{"formula": "Nb3AlC", "sg": "#63", "case": "temperature: 1600", "xc": "PET-MAD", "CTE anisotropy Δα (max − min over a, b and c) between 300 K and 1600 K, from MD using a universal MLIP [ppm/°C]": 6.9}
{"formula": "Y4Co4Ga", "sg": "#12", "case": "temperature: 1600", "xc": "PET-OMat", "CTE anisotropy Δα (max − min over a, b and c) between 300 K and 1600 K, from MD using a universal MLIP [ppm/°C]": 12.1}
{"formula": "Mg3Pt3Zn2", "sg": "#71", "case": "temperature: 1600", "xc": "PET-MAD", "CTE anisotropy Δα (max − min over a, b and c) between 300 K and 1600 K, from MD using a universal MLIP [ppm/°C]": 41.7}
{"formula": "Sc3C4", "sg": "#128", "case": "temperature: 1600", "xc": "PET-MAD", "CTE anisotropy Δα (max − min over a, b and c) between 300 K and 1600 K, from MD using a universal MLIP [ppm/°C]": 3.8}